First-principles data

Sc2NiAl intermetallic (#123); r²SCAN; resistivity times mean free path, ρλ (in the basal plane): 12.38 10⁻¹⁶ Ω m²; resistivity times mean free path, ρλ (along c): 39.39 10⁻¹⁶ Ω m²
θ-MnN (#139), ε = +3% along [110], all other strain components zero; MACE-MPA-0 (machine-learned potential) (remark: doubtful); highest zone-centre vibration of the computed cell: 335.5 cm⁻¹; energy relative to the unstrained cell: 4.329 meV/atom; uniaxial stress, positive in tension: 5.068 GPa